Computed values

r2SCAN+rVV10 run on bare (111) face of copper, (1-ethyl-1,4-cyclohexadiene)(ethylbenzene)ruthenium adsorbed, cell footprint 1.48 nm² finished: energy of molecular adsorption, with negative values meaning bound = -1.29 eV
ωB97M-V//r2SCAN+rVV10 run on OH-terminated amorphous HfO2 (6.7 OH nm⁻²), reaction O-[C6H12BO2]* + Hf(NMe2)4 → O-Hf(NMe2)3* + [C6H12BO2]NMe2 (Hf(NMe2)4 = tetrakis(dimethylamido)hafnium) at a full inhibitor layer of pinacolborane (bound by HBpin + H* → BC6H12O2* + H2; 3.3 per nm²), less one molecule per cell,, cell footprint 1.19 nm² (remark: not checked against measurements; one patch of a glass that a learned potential made) finished: reaction energy to the adsorbed products, relative to the separated reactants = -0.59 eV, ΔE_rxn (separated reactants → separated products) = -0.31 eV
transition-state theory on HSE06-D3(BJ)//r2SCAN+rVV10 run on amorphous SiO2 with adsorbed O-Mo(PhEt)(PhEt·H)* (OH density 4.1 per nm²) from the addition of bis(ethylbenzene)molybdenum to O-H* with no gas-phase byproduct, reaction Mo(PhEt)(PhEt·H)* + H2 → MoH(PhEt)* + PhEt·H2, cell footprint 1.45 nm², gas pressure set to 10 Pa (remark: not checked against measurements; a lower path may exist; one patch of a glass that a learned potential made; the precursor's own reaction is doubtful; the slab has a lower form) finished: log10 of the net rate per site in s⁻¹ at 150 °C, for this reaction in the absence of competing ones = -10.9
transition-state theory on rev-vdW-DF2//r2SCAN+rVV10 run on bare (110) face of molybdenum, reaction C8H10N* + H2 → PhNMe2 + H* at a full inhibitor layer of N,N-dimethylaniline (bound by PhNMe2 → C8H10N* + ½ H2; 2.0 per nm²), cell footprint 1.54 nm², gas pressure set to 10 Pa (remark: r2SCAN+rVV10 missed its lab check on layers' densities and losses; the loss may only thin the layer) finished: log10 of the net rate per site in s⁻¹ at 150 °C, for this reaction in the absence of competing ones = -21.3, log10 of the net rate per site in s⁻¹ at 250 °C, for this reaction in the absence of competing ones = -13.3, log10 of the net rate per site in s⁻¹ at 350 °C, for this reaction in the absence of competing ones = -8.7, log10 of the net rate per site in s⁻¹ at 450 °C, for this reaction in the absence of competing ones = -6.2
transition-state theory on rev-vdW-DF2//r2SCAN+rVV10 run on bare TiC(100), reaction HfCp(NMe2)3 → C11H22HfN3* + H* (by C-H scission; HfCp(NMe2)3 = (cyclopentadienyl)tris(dimethylamido)hafnium), 1.21 nm² cell, gas at 10 Pa (remark: this method missed its lab check on sticking probabilities; the product can fall back, so it assumes a further step that takes 1 s; with estimated vibrations) finished: log10 of the net rate per site in s⁻¹ at 150 °C, for this reaction in the absence of competing ones = -10.1, log10 of the net rate per site in s⁻¹ at 250 °C, for this reaction in the absence of competing ones = -12.0, log10 of the net rate per site in s⁻¹ at 350 °C, for this reaction in the absence of competing ones = -13.2, log10 of the net rate per site in s⁻¹ at 450 °C, for this reaction in the absence of competing ones = -14.1
r2SCAN+rVV10 run on native oxide of Co metal (wurtzite CoO(0001) model, 5.7 bridging OH groups per nm²), reaction O-[C3H9Si]* + HfCl4 → O-HfCl3* + [C3H9Si]Cl at a full inhibitor layer of (dimethylamino)trimethylsilane (bound by SiMe3(NMe2) + H* → SiC3H9* + C2H7N; 2.8 per nm²), less one molecule per cell,, cell footprint 1.40 nm² (remark: not checked against measurements; a higher saddle may lie on the way; from a constrained structure, not a true saddle) finished: ΔETS (vs. separated reactants) = -0.96 eV, energy barrier with respect to the adsorbed state = 2.35 eV
transition-state theory on optB88-vdW//r2SCAN+rVV10 run on Ru(0001) with O adatoms occupying 25% of the hcp hollow sites in a (2×2) array, reaction O-[C3H9Si]* + Hf(NMe2)4 → O-Hf(NMe2)3* + [C3H9Si]NMe2 (Hf(NMe2)4 = tetrakis(dimethylamido)hafnium) at a full inhibitor layer of (dimethylamino)trimethylsilane (bound by SiMe3(NMe2) → SiC3H9* + C2H6N*; 1.1 per nm²), cell footprint 1.76 nm², gas pressure set to 10 Pa (remark: not checked against measurements; a higher saddle may lie on the way; an unconfirmed saddle; with estimated vibrations) finished: activation energy for reaction out of the adsorbed state from the Arrhenius equation at 250 °C = 0.93 eV, lg(k/s⁻¹) for the reaction starting from the adsorbed state, 250 °C = 0.7, log10 of the backward rate constant (s⁻¹) at 250 °C = -5.1, log10 of the reactive sticking probability at 250 °C = -8.1
transition-state theory on rev-vdW-DF2//r2SCAN+rVV10 run on Si(100)-(2×1), with one H on each dimer atom, carrying the product of Si-H* + Ru(tmm)(CO)3 → Si-Ru(CO)3(tmm·H)*, reaction Ru(CO)3(tmm·H)* + H2 → Ru(CO)2(tmm·H)(H2)* + CO, 1.18 nm² cell, gas at 10 Pa (remark: not checked against measurements; from a constrained structure, not a true saddle; the precursor's own reaction is doubtful; with estimated vibrations) finished: lg(k/s⁻¹) for the reaction starting from the adsorbed state, 250 °C = -2.8
transition-state theory on rev-vdW-DF2//r2SCAN+rVV10 run on clean TiN(100) surface, Mo(CO)6 adsorbed on a full inhibitor layer of benzenethiol (bound by PhSH → C6H5S* + ½ H2; 2.8 per nm²), less one molecule per cell,, cell footprint 1.78 nm², gas pressure set to 10 Pa (remark: not checked against measurements; its electronic state is in doubt; with estimated vibrations) finished: log₁₀ of the equilibrium fractional surface coverage of the undissociated molecule at 250 °C, reactions excluded = -7.1
transition-state theory on rev-vdW-DF2//r2SCAN+rVV10 run on bare (110) face of tungsten, reaction Hf(MeCp)2Me2 → C14H19Hf* + H* (by C-H scission; Hf(MeCp)2Me2 = dimethylbis(methylcyclopentadienyl)hafnium) at a full inhibitor layer of acetylacetone (enol) (bound by Hacac → C5H7O2* + ½ H2; 2.7 per nm²), less one molecule per cell,, cell footprint 1.48 nm², gas pressure set to 10 Pa (remark: not checked against measurements; with estimated vibrations) finished: activation energy for reaction out of the adsorbed state from the Arrhenius equation at 250 °C = 0.85 eV, lg(k/s⁻¹) for the reaction starting from the adsorbed state, 250 °C = 4.9, log10 of the backward rate constant (s⁻¹) at 250 °C = 3.2, log10 of the reactive sticking probability at 250 °C = -0.6
transition-state theory on rev-vdW-DF2//r2SCAN+rVV10 (no better than guessing on published processes) run on bare β-Mo2N(001) versus amorphous HfO2 with 6.7 OH per nm², initial uptake of MoO2Cl2 with no inhibitor, precursor pressure of 10 Pa (remark: this method missed its lab check on sticking probabilities; first steps on ideal surfaces, not a film's selectivity; one patch of a glass that a learned potential made; the slab has a lower form; this approach missed its lab check on selectivity; uptake on Mo2N(001) may be too high) finished: log₁₀ of the uptake-rate ratio of Mo2N(001) to HfO2 at 250 °C = 0.0, log₁₀ of the uptake-rate ratio of Mo2N(001) to HfO2 at 400 °C = 0.1, log₁₀ of the uptake-rate ratio of Mo2N(001) to HfO2 at 550 °C = 0.4
transition-state theory on r2SCAN+rVV10 run on bare cubic-phase TaN(100) with a distortion, reaction Ru(chd)(CO)3 → RuC9H8O3* (in which its C bonds to the surface's N; Ru(chd)(CO)3 = tricarbonyl(1,3-cyclohexadiene)ruthenium), cell footprint 1.54 nm², gas pressure set to 10 Pa (remark: this method missed its lab check on sticking probabilities; a structure isn't fully relaxed; the ideal slab's distortion is peculiar to this cell; the product can fall back, so it assumes a further step that takes 1 s; with estimated vibrations) finished: log10 of the net rate per site in s⁻¹ at 150 °C, for this reaction in the absence of competing ones = -2.7, log10 of the net rate per site in s⁻¹ at 250 °C, for this reaction in the absence of competing ones = -1.8, log10 of the net rate per site in s⁻¹ at 350 °C, for this reaction in the absence of competing ones = -1.2, log10 of the net rate per site in s⁻¹ at 450 °C, for this reaction in the absence of competing ones = -0.7
HSE06-D3(BJ)//r2SCAN+rVV10 run on hexagonal-phase La2O3(0001) hydroxylated to 10.0 OH groups/nm², reaction Ru(tmm)(CO)3 → RuC7H6O3* (in which the surface's O-H bond parts; Ru(tmm)(CO)3 = tricarbonyl(trimethylenemethane)ruthenium) at a full inhibitor layer of butanethiol (bound by BuSH + OH* → C4H9S* + H2O; 5.8 per nm²), less one molecule per cell,, cell footprint 1.20 nm² (remark: not checked against measurements; other bonds change too; the slab has a lower form; the surface has many forms, and lower ones may exist) finished: reaction energy to the adsorbed products, relative to the separated reactants = 1.57 eV
optB88-vdW//r2SCAN+rVV10 run on disordered RuO2 layer on Ru(0001), with 3.8 OH per nm² (a model of ruthenium's native oxide), reaction [C5H7O2]* + Ru(tmm)(CO)3 → [C5H7O2]Ru(tmm)(CO)2* + CO (Ru(tmm)(CO)3 = tricarbonyl(trimethylenemethane)ruthenium) at a full inhibitor layer of acetylacetone (enol) (bound by Hacac + OH* → C5H7O2* + H2O; 2.5 per nm²), less one molecule per cell,, cell footprint 1.57 nm² (remark: not checked against measurements; a structure isn't fully relaxed; from a constrained structure, not a true saddle; its electronic state is in doubt; one patch of a glass that a learned potential made; the true top may be higher) finished: ΔETS (vs. separated reactants) = 1.62 eV
HSE06-D3(BJ)//r2SCAN+rVV10 run on AlN(0001), with NH2 on three in four of the top Al atoms and NH3 on the rest, carrying the product of N-H* + Ru(EtCp)(NC4H4) → N-Ru(EtCp)* + pyrrole, H2 adsorbed, 1.00 nm² cell (remark: not checked against measurements; the polar slab has an unscreened field; the precursor's own reaction is doubtful) finished: energy of molecular adsorption, with negative values meaning bound = -0.09 eV
HSE06-D3(BJ)//r2SCAN+rVV10 run on bare amorphous Al2O3, reaction Ru(tmm)(CO)3 → Ru(tmm)(CO)2* + CO (Ru(tmm)(CO)3 = tricarbonyl(trimethylenemethane)ruthenium) at a full inhibitor layer of (dimethylamino)trimethylsilane (bound by SiMe3(NMe2) → SiC4H12N* + CH3*; 0.9 per nm²), 1.11 nm² cell (remark: not checked against measurements; an unconfirmed saddle; one patch of a glass that a learned potential made) finished: ΔETS (vs. separated reactants) = 0.74 eV, energy barrier with respect to the adsorbed state = 1.75 eV, inhibitor-induced shift in transition-state energy (inhibited minus uninhibited surface, each at its best site) = 0.85 eV
transition-state theory on optB88-vdW//r2SCAN+rVV10 run on β-Si3N4(0001) with Si-H and NH surface densities of 6.0 and 6.0 nm⁻², reaction Si-H* + HfCp(NMe2)3 → Si-NMe2* + HfH(C5H5)(NMe2)2 (HfCp(NMe2)3 = (cyclopentadienyl)tris(dimethylamido)hafnium), cell footprint 1.50 nm², gas pressure set to 10 Pa (remark: r2SCAN+rVV10 missed its lab check on sticking probabilities; with estimated vibrations) finished: log10 of the net rate per site in s⁻¹ at 150 °C, for this reaction in the absence of competing ones = -16.7, log10 of the net rate per site in s⁻¹ at 250 °C, for this reaction in the absence of competing ones = -14.7, log10 of the net rate per site in s⁻¹ at 350 °C, for this reaction in the absence of competing ones = -13.2, log10 of the net rate per site in s⁻¹ at 450 °C, for this reaction in the absence of competing ones = -12.2
transition-state theory on optB88-vdW//r2SCAN+rVV10 run on bare β-Mo2N(001), HfCl4 adsorbed, cell footprint 1.44 nm², gas pressure set to 10 Pa (remark: not checked against measurements; its electronic state is in doubt; r2SCAN+rVV10's magnetism here may be an artefact; the slab has a lower form) finished: log₁₀ of the equilibrium fractional surface coverage of the undissociated molecule at 250 °C, reactions excluded = 0.0
rev-vdW-DF2//r2SCAN+rVV10 run on a-MoO3 with 4.1 OH/nm² (Mo native oxide model), reaction BuPO3H2* → BuPO3H2 at a full inhibitor layer of butylphosphonic acid (bound by BuPO3H2 + OH* → PC4H10O3* + H2O; 3.4 per nm²), cell footprint 1.46 nm² (remark: r2SCAN+rVV10 missed its lab check on layers' densities and losses; from a constrained structure, not a true saddle; one patch of a glass that a learned potential made) finished: activation energy = 1.23 eV
transition-state theory on r2SCAN+rVV10 run on bare Co(0001), reaction MoO2Cl2 → MoO2Cl* + Cl* at a full inhibitor layer of butylphosphonic acid (bound by BuPO3H2 → PC4H10O3* + ½ H2; 5.4 per nm²), 1.47 nm² cell, gas at 10 Pa (remark: not checked against measurements; from a constrained structure, not a true saddle; the inhibitors move aside, over an unknown barrier; the top may be a constrained point on the way into the layer; with estimated vibrations) finished: base-10 logarithm of the Arrhenius A factor for reaction from the adsorbed precursor state in s⁻¹ at 400 °C = 12.8, lg(k/s⁻¹) for the reaction starting from the adsorbed state, 400 °C = -8.2
transition-state theory on optB88-vdW//r2SCAN+rVV10 run on amorphous Si2N2O with 1.7 NH2, 3.4 OH and 3.4 NH per nm², MoCl5 adsorbed, 1.18 nm² cell (remark: not checked against measurements; includes a surface proton's move; one patch of a glass that a learned potential made; the slab has a lower form) finished: activation energy of non-dissociative desorption at 250 °C (Arrhenius) = 1.36 eV, decadic logarithm of the molecular desorption rate constant in s⁻¹ at 150 °C = 2.5, decadic logarithm of the molecular desorption rate constant in s⁻¹ at 250 °C = 5.6, decadic logarithm of the molecular desorption rate constant in s⁻¹ at 350 °C = 7.7, decadic logarithm of the molecular desorption rate constant in s⁻¹ at 450 °C = 9.2
optB88-vdW//r2SCAN+rVV10 run on bare (111) face of rhodium, reaction MoO2Cl2 → MoO2Cl* + Cl* at a full inhibitor layer of butanethiol (bound by BuSH → C4H9S* + ½ H2; 7.0 per nm²), cell footprint 0.99 nm² (remark: not checked against measurements; a product has no bond to the surface, and might desorb; includes a rearrangement of the surface; its electronic state is in doubt; r2SCAN+rVV10's magnetism here may be an artefact; the inhibitors move aside, over an unknown barrier) finished: reaction energy to the adsorbed products, relative to the separated reactants = -0.21 eV
transition-state theory on rev-vdW-DF2//r2SCAN+rVV10 (no better than guessing on published processes) run on bare Mo(110) versus amorphous Ta2O5 with 4.7 OH per nm², initial uptake of dicarbonyl(methylcyclopentadienyl)(nitrosyl)molybdenum with no inhibitor, precursor at 10 Pa (remark: this method missed its lab check on sticking probabilities; first steps on ideal surfaces, not a film's selectivity; one patch of a glass that a learned potential made; the slab has a lower form; this approach missed its lab check on selectivity; uptake on Mo(110) may be too high; uptake on Ta2O5 may be too high) finished: log10(R_Mo(110)/R_Ta2O5) for uptake at 150 °C = 6.8, log10(R_Mo(110)/R_Ta2O5) for uptake at 250 °C = 6.6, log10(R_Mo(110)/R_Ta2O5) for uptake at 350 °C = 6.5
transition-state theory on r2SCAN+rVV10 run on bare NiSi(010) surface, indexed in Pnma with b as the shortest axis, reaction Hf(NEtMe)4 → Hf(NEtMe)3* + NEtMe* (with further changes of bonds; Hf(NEtMe)4 = tetrakis(ethylmethylamido)hafnium), cell footprint 2.26 nm², gas pressure set to 10 Pa (remark: this method missed its lab check on sticking probabilities; other bonds change too; the product can fall back, so it assumes a further step that takes 1 s; the saddle may be that of another motion; the slab has a lower form; with estimated vibrations) finished: log10 of the net rate per site in s⁻¹ at 150 °C, for this reaction in the absence of competing ones = -10.4, log10 of the net rate per site in s⁻¹ at 250 °C, for this reaction in the absence of competing ones = -8.3, log10 of the net rate per site in s⁻¹ at 350 °C, for this reaction in the absence of competing ones = -6.8, log10 of the net rate per site in s⁻¹ at 450 °C, for this reaction in the absence of competing ones = -6.0